Computed values

amorphous Si<sub>3</sub>N<sub>4</sub> with surface densities of 4.3 NH<sub>2</sub> and 4.3 NH per nm², reaction [C5H9O2]* + Mo(CO)6 → [C5H9O2]Mo(CO)5* + CO at a full inhibitor layer of pivalic acid (bound by tBuCOOH + NH2* → C5H9O2* + NH3; 3.4 per nm²), less one molecule per cell,, 1.16 nm² of surface per supercell by ωB97M-V//r2SCAN+rVV10 (remark: not checked against measurements; its edge-sharing tetrahedra may be unusually reactive; one patch of a glass that a learned potential made; the slab has a lower form) => transition-state energy (relative to the separated reactants) 0.64 eV, activation barrier (from the adsorbed state) 1.30 eV, reaction energy (from the separated reactants to the adsorbed products) 0.23 eV, reaction energy (from the separated reactants to the separated products) 0.25 eV
the reaction Mo((CH3)3CN)2(N(CH3)2)2* + O* → Mo(CH3C(CH2)(CH3)N)((CH3)3CN)(N(CH3)2)2* + OH* on Mo(110) precovered with 4.6 O per nm², 1.75 nm² cell by r2SCAN+rVV10//rev-vdW-DF2 (remark: the same calculation in rev-vdW-DF2 missed its lab check on clean surfaces' barriers) => activation barrier from the separately adsorbed reactants 1.96 eV
gas-phase dissociative ionization e⁻ + InMe2(dmae) → InMe(dmae) + CH3⁺ + 2 e⁻, dmae: 2-dimethylaminoethoxo by ωB97M-V//ωB97X-D3(BJ) (remark: not checked against measurements) => thermochemical threshold energy at 0 K 12.55 eV
hydroxylated (-111) face of monoclinic-phase HfO<sub>2</sub> bearing 2.3 terminal and 2.3 bridging OH groups per square nanometer, surface Hf atom (bonded to 6 O, and to I of the adsorbate; 1.8 Å below the adsorbate-free surface's top heavy atom; one of 3 alike) beside reacted HfI4 (split into HfI3 (on Hf and O) and I (on Hf)), at a coverage of 0.76/nm² by r2SCAN on r2SCAN+rVV10 geometries (remark: other products may be lower) => Bader charge of Hf (ground state) 2.61 e, Bader charge of Hf (with the core hole, counting its charge) 2.71 e, range of the initial-state Hf 4f7/2 shifts over the like atoms (highest less lowest) 0.21 eV
β-Ga2O3 (C2/m), vacancy of Ga next to a vacancy of O, charge 0, spin 1/2, on the Ga site with 4 O at a mean 1.84 Å and the O site with 3 Ga at a mean 1.91 Å, about Cs symmetry, nucleus: Ga with 6 O at 1.91 to 2.14 Å, 1.98 Å from the atom with the most spin, mean of 2 alike by PBEsol on HSE06 geometries (remark: the isotropic part lacks core polarization) => isotropic ⁶⁹Ga hyperfine coupling a -90.7 MHz, axial ⁶⁹Ga hyperfine coupling b (A∥ = a + 2b) -0.53 MHz
an antiparallel bilayer of InSe in AbbA CbbC stacking, sites lettered from the bottom, anions in capitals by rev-vdW-DF2 (remark: not checked against measurements) => valence band maximum relative to the vacuum above -5.814 eV, conduction band minimum relative to the vacuum above -4.897 eV
gas-phase dissociation Al(MeCp)Me⁺ → AlMe⁺ + MeCp by ωB97M-V//ωB97X-D3(BJ) (remark: not checked against measurements) => dissociation energy at 0 K 4.76 eV
a-InGaZnO (In:Ga:Zn = 4:1:1), O atom (bonded to 2 In and 1 Ga; 1.80 Å from the defect) at interstitial H (charge +1; as a hydroxyl; nearest metals Zn at 2.5 Å, In at 2.6 Å, Ga at 2.6 Å, In at 2.7 Å and In at 3.0 Å) by r²SCAN (remark: not checked against measurements; a learned potential made the glass; without the cell's charged background, about 0.2 eV higher per unit of positive charge; with the core hole its sign may differ) => initial-state O 1s binding-energy shift (relative to its element's mean in the defect-free film) -0.24 eV, initial-state O 1s binding-energy shift (relative to the same atom without the defect) -0.26 eV
adsorbate-free Cu(111), surface Cu atom (bonded to 9 Cu, and to N of the adsorbate; 0.1 Å above the adsorbate-free surface's top heavy atom) beside intact adsorbed 1,2,4-triazole, at a coverage of 1.14/nm² by RPBE ΔSCF on r2SCAN+rVV10 geometries (remark: its lab check passed, but had no case like this) => core-level Cu 2p3/2 binding energy (from the Fermi level, calibrated to one measured line) 932.61 eV, core-level Cu 2p3/2 binding-energy shift (relative to the substrate's own line) -0.20 eV
vacant O site in amorphous In–Ga–Zn oxide (In:Ga:Zn = 2:1:1), independent structural model 2 with 171 atoms by HSE06 + transition-state theory with r2SCAN prefactors (remark: a learned potential made the glass; not checked against measurements; corrected for the glass's own relaxation) => activation energy of the defect's diffusivity (charge +2, 100 to 400 °C) 1.03 eV, log10 of the diffusivity's Arrhenius prefactor in cm²/s (charge +2, 100 to 400 °C) -2.2
Si(100)-(2×1):Cl with one Cl per dimer atom, reaction HfCl4 → HfCl4 (which only trades Cl with the surface, and is left with no bond to it), in-plane cell area 1.18 nm², pressure of the gas 10 Pa by transition-state theory on optB88-vdW//r2SCAN+rVV10 (remark: r2SCAN+rVV10 missed its lab check on sticking probabilities) => Arrhenius activation energy of the reaction from the adsorbed state (250 °C) 0.80 eV, log10 of the rate constant of the reaction from the adsorbed state in s⁻¹ (250 °C) 3.5, log10 of the forward rate per site in s⁻¹, ignoring the reverse reaction (250 °C) -5.3
rutile SnO2 (P42/mnm), interstitial O, charge +1, spin 1/2, about C1 symmetry, nucleus: Sn with 6 O at 2.06 to 2.07 Å, 4.27 Å from the atom with the most spin by HSE (remark: the isotropic part lacks core polarization) => isotropic ¹¹⁹Sn hyperfine coupling a 6.57 MHz, axial ¹¹⁹Sn hyperfine coupling b (A∥ = a + 2b) -0.32 MHz
gaseous Ti(NMe2)(OH)2⁻, singlet, anion of: (dimethylamido)dihydroxotitanium by PBE0-D3(BJ)//ωB97X-D3(BJ) (remark: a ground state's spin is unsure) => electronic energy of the triplet relative to the singlet -0.04 eV
polar orthorhombic (Pca21) HfO2 with Ti on 6.25% of the cation sites, (111) film at 0% biaxial strain, one quasi-random Hf30Ti2O64 cell, uniform polarization reversal with the polar and spacer layers swapping roles by r2SCAN+rVV10 (remark: this method missed its lab check; real films switch at far lower fields) => intrinsic coercive field from the path's steepest slope (forward) 12.4 MV/cm, intrinsic coercive field from the path's steepest slope (backward) 12.4 MV/cm
Ru(0001)/H/Ru(0001) sandwich (hcp Ru, 12.3 H atoms per nm²), bottom-up layer sequence, 0° between close-packed rows by r²SCAN (remark: an idealized interface) => mean Bader charge of the interlayer's H atoms -0.23 e, shortest H-Ru distance 1.91 Å
clean tungsten (110) surface, reaction HfCl4 → HfCl3* + Cl* at a full inhibitor layer of (dimethylamino)trimethylsilane (bound by SiMe3(NMe2) → SiC5H14N* + ½ H2; 2.0 per nm²), in-plane cell area 1.48 nm², pressure of the gas 10 Pa by transition-state theory on optB88-vdW//r2SCAN+rVV10 (remark: not checked against measurements; from a constrained structure, not a true saddle; the inhibitors move aside, over an unknown barrier; the rate leaves out the wait in a deeper state, so may be far too fast; the top may be a constrained point on the way into the layer; with estimated vibrations) => log10 of the rate constant of the reaction from the adsorbed state in s⁻¹ (250 °C) 7.1
Sr/Ti co-substituted wurtzite GaN with cation-site fractions of 4.17% Sr and 4.17% Ti, fully relaxed, single Ga<sub>44</sub>Sr<sub>2</sub>Ti<sub>2</sub>N<sub>48</sub> SQS by HSE (remark: this method missed its lab check) => calculated band gap (counting any defect levels) 3.0 eV
reaction SiN(C(CH3)(NCH(CH3)2))(CH(CH3)2)* → iPr-amd* + Si* on Si-terminated NiSi2(111), iPr-amd: N,N'-diisopropylacetamidinate by rev-vdW-DF2 (remark: this method missed its lab check) => activation barrier from the adsorbed reactant 0.89 eV
wurtzite GaN, defect pair of a N vacancy and H at an interstitial site, total magnetic moment 1 μB for q = +1 and 0 μB for q = 0 by DD-r2SCAN (remark: one charge is never the lowest (negative U); such values missed their lab check) => emission width at 0 K (hole capture at charge 0) 0.45 eV
a 5-atom Ni cluster on monolayer 1T-HfS2, lowest form found, unreacted with the surface by r2SCAN+rVV10 (remark: this method missed its lab check; rests on an intact structure that is metastable against reacting with the surface) => binding energy per atom against isolated adatoms (positive if bound) -0.37 eV, energy to detach one atom as an isolated adatom -0.42 eV, energy per atom relative to the bulk metal 1.00 eV, binding energy per atom against free atoms (positive if bound) 3.85 eV, energy to split into adsorbed clusters of 3 and 2 atoms -0.07 eV
a-InGaZnO (In:Ga:Zn = 3:1:2), O atom (bonded to 1 Ga and 3 Zn; 3.65 Å from the defect) at an O vacancy holding one H (charge -1; as H on metal; the missing O was bonded to 2 In and 1 Ga; nearest metals Ga at 1.8 Å, In at 2.2 Å, In at 2.4 Å, Ga at 3.4 Å and Zn at 3.5 Å) by HSE06 on r2SCAN geometries (remark: such values missed their lab check; a learned potential made the glass; it may ionize in a larger cell; metals trap two of the electrons, and in HSE06 such forms are almost never as stable as charge +1) => quadrupole coupling C_Q of ¹⁷O 0.78 MHz
the reaction IrF* → Ir* + F* on Ir(111) precovered with 16.5 Si per nm², 1.03 nm² cell by optB88-vdW//rev-vdW-DF2 (remark: this method puts whole depositions too far uphill; the surface itself rearranges; the layer rearranges into a lower form than its reference; the layer has a lower arrangement that the search missed; the layer is metastable) => reaction energy (each species adsorbed separately) -1.55 eV
elementary step SiBrCl<sub>3</sub>* + * → SiCl<sub>3</sub>* + Br* on TaSi<sub>2</sub>(10-12) with Si termination by rev-vdW-DF2 (remark: this method missed its lab check) => activation barrier from the adsorbed reactant 0.39 eV, energy of the transition state relative to the gas-phase reactant -0.06 eV
the gas-phase reaction [ZnMe(NMe2)]2 → 2 ZnMe(NMe2) by ωB97M-V//PBE0-D3(BJ) (remark: not checked against measurements) => dissociation enthalpy at 298 K 123.9 kJ/mol, Gibbs energy of reaction at 298 K and 1 bar 72 kJ/mol, Gibbs energy of reaction at 500 K and 1 bar 36 kJ/mol, Gibbs energy of reaction at 700 K and 1 bar 0.0 kJ/mol